Task: estimate the r2SCAN+rVV10 result for a free-standing (101) slab of polar orthorhombic (Pca21) HfO2 with 8 cation layers (polar axis [001], HCl-covered surfaces (1 HCl/36 Å² each)) (remark: not checked against measurements; it may have no barrier to the lower form; only metastable).
Answer: average bond length d_avg in cation layer 7 counted from the face on the positive side of the polarization 2.106 Å and average bond length d_avg in cation layer 8 counted from the face on the positive side of the polarization 2.118 Å

Task: estimate the r2SCAN+rVV10 result for an unsupported 8-cation-layer Hf0.5Zr0.5O2 (112) slab cleaved from the tetragonal P42/nmc phase (indexed with a = 3.6 Å, b = 3.6 Å, c = 5.2 Å, Hf and Zr on alternating planes, each surface with 3 added O in peroxide form per 37 Å²) (remark: not checked against measurements; it may have no barrier to the lower form; only metastable).
Answer: average nearest-neighbour bond length in cation plane 7 starting from the higher-vacuum-level face 2.121 Å and average nearest-neighbour bond length in cation plane 8 starting from the higher-vacuum-level face 2.140 Å

Task: estimate the r2SCAN+rVV10 result for a wurtzite GaN (0001) slab model (space group P63mc, 10 cation layers, no substrate) (2×2 supercell, 3 F⁻ adsorbed on the positive surface and as many H⁺ on the negative surface per 35 Å² cell) (remark: not checked against measurements).
Answer: average bond length d_avg in cation layer 7 counted from the face on the positive side of the polarization 1.948 Å, average bond length d_avg in cation layer 8 counted from the face on the positive side of the polarization 1.948 Å, average bond length d_avg in cation layer 9 counted from the face on the positive side of the polarization 1.949 Å and average bond length d_avg in cation layer 10 counted from the face on the positive side of the polarization 1.937 Å

Task: estimate the r2SCAN+rVV10 result for a free-standing (101) film of 8 cation layers cut from polar orthorhombic (Pca21) ZrO2 (polar axis c, 1×2 cell, with 3 × (OH⁻ added on the positive face and H⁺ added on the negative face) per 74 Å² cell) (remark: not checked against measurements).
Answer: average bond length d_avg in cation layer 7 counted from the face on the positive side of the polarization 2.140 Å and average bond length d_avg in cation layer 8 counted from the face on the positive side of the polarization 2.081 Å

Task: estimate the r2SCAN+rVV10 result for an isolated MgO(210) slab of 16 cation planes built from the B1 (Fm-3m) phase (no adsorbates) (remark: not checked against measurements).
Answer: avg. bond length (cation layer no. 7 from the surface, top/bottom avg.) 2.095 Å and avg. bond length (cation layer no. 8 from the surface, top/bottom avg.) 2.093 Å

Task: estimate the r2SCAN+rVV10 result for a wurtzite ZnO (0001) slab model (space group P63mc, 7 cation layers, no substrate) (no adsorbates) (remark: not checked against measurements).
Answer: average bond length d_avg in cation layer 7 counted from the face on the positive side of the polarization 1.914 Å